Task: estimate the HSE06 result for Pb2Cd6Se4Te3S [Fmm2, No. 42].
Answer: lattice constant a 8.979 Å, lattice constant b 9.062 Å, lattice constant c 26.20 Å, density 5.671 g/cm³ and mean distance to the nearest neighbour 2.717 Å